Computed values

HSE03 run on GdMn2Si2 (100) surface (I4/mmm), 5.8 Å slab finished: N(E) within ~0.2 eV of EF = 0.496 states/eV per atom, spin polarization ratio near the Fermi energy = 31.66 %, largest local magnetic moment (spin contribution) = 7.224 Bohr magnetons
hybrid DFT (HSE06) run on Y4CuZn2Ga (11-20) surface (R-3m), 9.9 Å slab finished: N(E) within ~0.2 eV of EF = 0.798 states/eV per atom
DFT-LDA run on HfTi2C3 (110) surface (I4/mmm), 13.3 Å slab finished: N(E) within ~0.2 eV of EF = 0.151 states/eV per atom
MS1 run on Mg3RhAg2 (P4/mmm) finished: N(E) within ~0.2 eV of EF = 0.280 states/eV per atom
r2SCAN+SOC run on Hf2CBi (11-20) surface (P6_3/mmc), 6.8 Å slab (remark: doubtful) finished: N(E) within ~0.2 eV of EF = 0.521 states/eV per atom
DFT-LDA run on Ta4NbW (110) surface (P4/mmm), 9.2 Å slab (remark: doubtful) finished: N(E) within ~0.2 eV of EF = 1.084 states/eV per atom
BEEF-vdW run on Mg4La5Al (110) surface (P4/mmm), 10.9 Å slab finished: N(E) within ~0.2 eV of EF = 1.127 states/eV per atom
r2SCAN+rVV10 run on NbF4 (I4/mmm), freestanding sheet, 2L (remark: doubtful: the average over energy may be far from the value at the Fermi level itself, and can even change the other way) finished: N(E) within ~0.2 eV of EF = 0.345 states/eV per atom
DFT (r2SCAN) run on CaNiGa2 (Cmcm), (001) surface, 6.9 Å film (remark: doubtful) finished: N(E) within ~0.2 eV of EF = 0.454 states/eV per atom
rev-vdW-DF2 run on HfIn2, slab cut parallel to the (001) plane, ~13 Å thick, outermost In replaced by Zn finished: N(E) within ~0.2 eV of EF = 0.546 states/eV per atom
DFT (PBEsol) run on La8AgGa2 (C2/m), (100) surface, 18.1 Å film finished: N(E) within ~0.2 eV of EF = 1.250 states/eV per atom
DFT (r2SCAN) run on GaSb (100) surface (I-4m2), 5.5 Å slab (remark: doubtful) finished: N(E) within ~0.2 eV of EF = 0.360 states/eV per atom
DFT (PBEsol) run on Ag3Al (P-6m2), (11-20) surface, 5.8 Å film (remark: doubtful) finished: N(E) within ~0.2 eV of EF = 0.330 states/eV per atom
DFT (PBEsol) run on Mn2Rh3Ge, (010) film, about 13 Å thick (on the ordered crystal's own axes), with Cr for the outermost Mn finished: N(E) within ~0.2 eV of EF = 0.774 states/eV per atom, spin polarization ratio near the Fermi energy = 58.69 %, largest local magnetic moment (spin contribution) = 3.661 Bohr magnetons
DFT (PBEsol) run on TaVCrC2 (R3m) finished: N(E) within ~0.2 eV of EF = 0.699 states/eV per atom, arithmetic mean of the Voigt and Reuss shear moduli = 135.1 GPa, Young's modulus E in the Hill approximation = 348.2 GPa, elastic constant C11 = 481.1 GPa, elastic constant C12 = 134.9 GPa, elastic constant C13 = 198.1 GPa
DFT (PBEsol) run on Y3PdAl3Si2, (10-10) film, about 12 Å thick (on the ordered crystal's own axes) finished: N(E) within ~0.2 eV of EF = 0.310 states/eV per atom